Calculated properties

Zr₂AuGe₂ in P4/mbm, (1 0 0) face, 3.4 Å thick film by DFT-LDA -> density of states within about 0.2 eV of the Fermi level 0.843 states/eV per atom
Ti4NiGaN2 in P-6m2 by r2SCAN meta-GGA -> density of states within about 0.2 eV of the Fermi level 0.665 states/eV per atom
Ir3Co in R-3m, (11-20) surface, 8.0 Å film by BEEF-vdW -> density of states within about 0.2 eV of the Fermi level 1.338 states/eV per atom, spin polarisation near the Fermi level -10.92 %, largest spin moment on one atom 1.841 μB
ordered Ba₀.₅Sr₀.₅ in Fd3̄m, (3 1 1) face, 11.5 Å thick film by r2SCAN meta-GGA -> density of states within about 0.2 eV of the Fermi level 1.547 states/eV per atom
HfPdNi in I4mm, (110) surface, 6.9 Å film by GGA-PBEsol -> density of states within about 0.2 eV of the Fermi level 0.672 states/eV per atom
La₄InTe₃ in I4/mmm, (1 0 0) face, 12.8 Å thick film by HSE12 -> density of states within about 0.2 eV of the Fermi level 0.291 states/eV per atom
RhCo₂NiAl₄ in R3̄m, (101̄0) face, 5.9 Å thick film by GGA-PBEsol -> density of states within about 0.2 eV of the Fermi level 0.432 states/eV per atom, largest spin moment on one atom 0.001 μB
MgNi₂Al in Fm3̄m, (1 1 0) face, 10.3 Å thick film by mBEEF -> density of states within about 0.2 eV of the Fermi level 0.538 states/eV per atom
Ti₆CoSe₂ in P6̄2m by HSE06 hybrid DFT -> density of states within about 0.2 eV of the Fermi level 0.451 states/eV per atom
Zr5In3, (110) film, about 8 Å thick ({101} on the underlying tetragonal axes), with Ga for the outermost In by HSE06 hybrid DFT -> density of states within about 0.2 eV of the Fermi level 0.943 states/eV per atom
FePt₂Au in P4/mmm, (1 1 0) face, 5.9 Å thick film by GGA-PBEsol -> density of states within about 0.2 eV of the Fermi level 0.862 states/eV per atom, spin polarisation near the Fermi level -40.38 %, largest spin moment on one atom 3.184 μB
MnCo₄Pd in P2/m by GGA-PBEsol -> density of states within about 0.2 eV of the Fermi level 0.898 states/eV per atom, spin polarisation near the Fermi level -41.59 %, shear modulus (Hill average) 90.74 GPa, Young's modulus (Hill average) 235.3 GPa, largest spin moment on one atom 2.986 μB, Poisson's ratio (Hill average) 0.297